Cl out-diffusion at the Co/Si-terminated CoSi2(110) surface, 1.2 Cl atoms/nm², from its most stable site up to 2.15 Å deep to that on the surface by BEEF-vdW on rescaled rev-vdW-DF2 geometries (remark: not checked against measurements; metastable, as a structure with a displaced host atom lies over 1 eV lower; a lower route may have been missed; the saddle leads to a state with a displaced host atom; not the effective barrier, as the route passes a lower minimum that would trap the atom) => energy of the saddle point relative to the starting site, without zero-point energy -0.01 eV